formula & system & theory & remark & ¹⁷O NMR quadrupolar coupling parameter C_Q [MHz] \\
\hline
low-density non-crystalline InGaZnO4 (mass density 4.75 g/cm³) & O atom (bonded to 1 In and 2 Zn; 3.06 Å from the defect) at an O vacancy holding two H (charge 0; as two H on metals; the missing O was bonded to 2 In and 1 Zn; nearest metals In at 2.1 Å, In at 2.5 Å, Zn at 2.5 Å, Zn at 2.6 Å and Zn at 3.7 Å) & HSE06 on r2SCAN geometries & such values missed their lab check; a learned potential made the glass & 5.59 \\